First-principles data

At the SCAN level, InAl3SbAs3 (Pmm2) shows a calculated direct gap E_g,dir of 1.129 eV.

At the HSE06 level, Li2HgSiSe3Te (Cm) shows a calculated direct gap E_g,dir of 1.968 eV.

According to HSE06, In2ZrF6 (P-31m) (under 3 GPa pressure) has a calculated direct gap E_g,dir of 2.555 eV.

At the PBEsol level, Cs2BaCd2Se4 (C2/m) shows a calculated direct gap E_g,dir of 1.445 eV.